Calculated properties

compound  space group  functional  cell volume per atom [Å^3/atom]
AuCu<sub>2</sub>Y<sub>6</sub>  Immm  r²SCAN  25
Ru<sub>3</sub>Ta  Imm2  r²SCAN  15
AuRbI<sub>2</sub>  R-3m  r²SCAN+rVV10  58
AuAgLa  Pmma  r²SCAN  25
GaSc<sub>2</sub>Sb  Cmcm  r²SCAN  23
Ga<sub>2</sub>Co<sub>3</sub>MnV<sub>2</sub>  Pn-3m  r²SCAN  12
VBeKSe<sub>3</sub>  Cmcm  r²SCAN  23
Sn<sub>2</sub>Mg<sub>3</sub>La<sub>2</sub>  C2/m  r²SCAN  28
CoZnNa<sub>2</sub>F<sub>6</sub>  P2<sub>1</sub>/c  r²SCAN+U  12
Fe<sub>4</sub>Ti<sub>3</sub>P<sub>4</sub>  Immm  r²SCAN  12
C<sub>9</sub>H<sub>21</sub>O<sub>4</sub>P  P6<sub>3</sub>  r²SCAN+rVV10  8
HgCd3Br8  R-3m  r²SCAN+rVV10  29
NpAuAg<sub>2</sub>Cl<sub>8</sub>  P-1  r²SCAN+rVV10  26
PdRuY<sub>2</sub>C  P4/mmm  r²SCAN  19
SnU<sub>2</sub>Rb<sub>2</sub>Se<sub>6</sub>  C2/m  r²SCAN+rVV10  34
Sc3MgPt2  P4/mmm  r²SCAN  19
In<sub>2</sub>ZrSc<sub>4</sub>  P-1  r²SCAN  23
HfMn6Al6  Imm2  r²SCAN  15
Sc<sub>8</sub>GeTe<sub>3</sub>  Pm  r²SCAN  23
Ba3MnN4  Pbca  r²SCAN  20
TiAuSi  Pnma  r²SCAN  16
RbFrTe<sub>5</sub>  Cm  r²SCAN+rVV10  41
Sn<sub>2</sub>Al<sub>2</sub>Ra  I4/mmm  r²SCAN  30
CsNaCoI4  P21/m  r²SCAN+U+rVV10  40